Compound  System  Theory  Remark  Lowest segregation energy, referenced to a substitutional site in bulk Cu (negative values favour segregation) [eV]
Se at the Σ5 (310)[001] symmetric tilt grain boundary in fcc Cu  one solute atom per 0.81 nm²  PBEsol  the same calculation in r2SCAN missed its lab check  -0.81